Computed values

When the band of the Si-O stretch of O bonded to Hf and Si (mixed with the Hf-O stretch of O bonded to Hf and Si; one mode per cell) at the reacting site after the step O-H* + HfCl4 → O-HfCl3* + HCl on dried amorphous SiO2, with strained, exposed Si and 1.4 free OH per nm² (1.5 nm² cell) is calculated with PBEsol (remark: one small patch, and a learned potential made the glass; the product may have lower forms), the mean length of the stretching bonds is 1.634 Å. When the band of the Ge-C stretch of CH3 bonded to Ge (one mode per cell) at the reacting site after the step SiH3CH3(g) → SiH3* + CH3* (at neighbouring atoms of two dimers in one row (bare Ge and bare Ge)) on otherwise H-terminated Si(001)-2×1 (slab model with a cell area of 2.4 nm²) is calculated with r2SCAN+rVV10 (remark: the product may have lower forms), the mean length of the stretching bonds is 1.970 Å and the Cartesian force constant between the bond's two atoms (along the bond) is 11.4 eV/Å².